DFT results

Task: estimate the r2SCAN-D4/SMD//B3LYP-D4 with no outer waters result for the aqueous conversion of [Zn(C4H4NO2)(H2O)5]⁺ (octahedral, singlet, ligand bound by 1 amide N) to [Zn(C4H4NO2)(H2O)4]⁺ (trigonal bipyramidal, singlet, ligand bound by 1 amide N) (balanced by liquid water; ligand, in any protonation state: succinimidate) (remark: not checked against measurements).
Answer: standard Gibbs free energy change at 25 °C 8.4 kJ/mol

Task: estimate the r2SCAN-D4/SMD//B3LYP-D4 with no outer waters result for the aqueous conversion of [Ca(HPO4)(H2O)7] (dodecahedral, singlet, ligand bound by 1 phosphoryl O, protonated at phosphoryl O) to [Ca(HPO4)(H2O)6] (pentagonal bipyramidal, singlet, ligand bound by 1 phosphoryl O, protonated at phosphoryl O) (balanced by liquid water; ligand, in any protonation state: phosphate) (remark: not checked against measurements).
Answer: standard Gibbs free energy change at 25 °C -2.6 kJ/mol